At the GGA-PBEsol level, the band of the twist of SiH2 bonded to I and O (mixed with the rock of SiH2 bonded to I and O; one mode per cell) at the reacting site before the step O-SiH2I* + H2O → O-SiH2(OH)* + HI (earlier: SiH2I2 binds at O-H and loses I as HI) on Q³ α-cristobalite SiO2(101) surface (4.9 SiOH nm⁻²) (A_cell = 1.6 nm²) (remark: not checked against measurements) shows an infrared band strength per cell for out-of-plane polarisation of 1.3 km/mol.